1. Zr2CBi (#160): r²SCAN zirconium 4d density of states at the Fermi energy per eV per zirconium atom 0.52, carbon 2p density of states at the Fermi energy per eV per carbon atom 0.070, bismuth 6s density of states at the Fermi energy per eV per bismuth atom 0.014, bismuth 6p density of states at the Fermi energy per eV per bismuth atom 0.51
2. Ca-Rh-Sn compound Ca8Rh2Sn (#12): r²SCAN unscreened plasma frequency 2.18 eV, r.m.s. Fermi speed 3.00 ×10⁵ m/s, product of resistivity and mean free path 33.9 ×10⁻¹⁶ Ω m², minimum plasma frequency 1.90 eV, maximum plasma energy ħω_p 2.65 eV, product of resistivity and electron mean free path along the most favourable axis 23.7 ×10⁻¹⁶ Ω m²
3. ScPt4In3 (I4/mmm): r²SCAN G-modulus 25.5 GPa, Young's modulus 72.5 GPa, Poisson's ratio ν 0.42, crystal density 13.8 g/cm^3, incompressibility K 158 GPa, universal elastic anisotropy (A_U) 21
4. Zr-Cu-Al compound ZrCu3Al2 (#191): r²SCAN unscreened Drude plasma frequency ħω_p 4.23 eV, first (lowest) plasmon energy 15.63 eV, localised surface plasmon Q factor (−ε_1/ε_2) for 633 nm light 0.18, solar absorptance α_s (opaque) 43 %, visible transmittance T_vis at a film thickness of 10 nm 35 %, spectral width of the hyperbolic regime 0.00 eV
5. sodium indium protactinium bromide NaIn2PaBr8 (#10): r²SCAN+rVV10 hole effective mass at 5° from the normal to the ab plane 0.99 m_e, hole band mass in a direction inclined at 5° to [100] 1.5 m_e, effective hole mass parallel to b 2.1 m_e
6. C14 Laves phase ThTc2: r²SCAN CIE 1976 lightness 84, a* coordinate in CIELAB color space 1, yellowness (b*) 1, colour coordinate C* (CIELAB) 1
7. VFe4 (P42/m): r²SCAN 3d orbital population per V atom (occupied states) 3.9, E_F-referenced center of mass of the occupied V 3d partial DOS -2.68 eV, 3d orbital population per Fe atom (occupied states) 6.8, E_F-referenced center of mass of the occupied Fe 3d partial DOS -2.66 eV
8. Sr-Mg compound SrMg3 (#225): r²SCAN real part of the dielectric function at 633 nm -12, imaginary relative permittivity (2nk) at 633 nm 21